Simulation summary

Within r²SCAN ΔSCF on HSE06 geometries, a C atom (bonded to 1 B at 1.66 Å and 3 Si at 1.88 to 1.98 Å; bonded to the added B; 1.3 Å into the 4H-SiC from the interface at the Si face (0001) of 4H-SiC) at a Si dangling bond (backed by three C) with B in place of the Si (charge 0; 1.2 Å into the 4H-SiC from the interface at the Si face (0001) of 4H-SiC) in a stack of SiO2 on the polar faces of 4H-SiC (remark: atoms' shifts narrowly missed their lab check; one small model of the interface) is found to have a C 1s CLS vs. the mean BE inside defect-free 4H-SiC of 0.41 eV.

Within B2GP-PLYP-D3(BJ)//ωB97X-D3(BJ), the gas-phase dissociative ionization e⁻ + W(CO)5(py) → W(CO)4(py)⁺ + CO + 2 e⁻ (py: pyridine) (remark: not checked against measurements) is found to have a thermochemical threshold at 0 K of 9.06 eV.